Computed values

formula & symmetry & method & 400–700 nm absorption cross section per volume of a sphere in water in the small-particle limit [μm²/μm³] & 700–1350 nm absorption cross section per volume of a sphere in water in the small-particle limit [μm²/μm³] \\
\hline
CoPt & C2/m & r2SCAN & 12 & 3.3 \\
Sc2Zr2N3 & C2/m & r2SCAN & 22 & 7.2 \\